crystal & space group & system & theory & remark & result & lab value \\
\hline
Mg$_{2}$Cd$_{2}$Zn$_{2}$S$_{5}$O & No. 8 & - & GGA-PBE & - & hole eff. mass (directional harmonic avg.) 0.563 m_e; E$_{mix}$ (ref. MgCdZnO$_{3}$ and MgCdZnS$_{3}$, both Cmc21) 32.04 meV per atom & - \\
Cd$_{4}$Zn$_{3}$HgSe$_{8}$ & No. 8 & - & GGA-PBE & - & average distance between Hg and its 4 nearest neighbours 2.687 angstrom; average distance between Zn and its 4 nearest neighbours 2.508 angstrom & - \\
Mn2IrGe & F-43m & (110) surface, 6.2 Å film & LDA & doubtful & vacuum work function 4.85 eV & - \\
silver(111) slab & No. 225 & 11.7 Å thick & r2SCAN+SOC & - & theoretical band gap E$_{g}$ 0.00 eV & bulk Ag (Fm-3m): band gap 0 eV (a metal, no gap) \\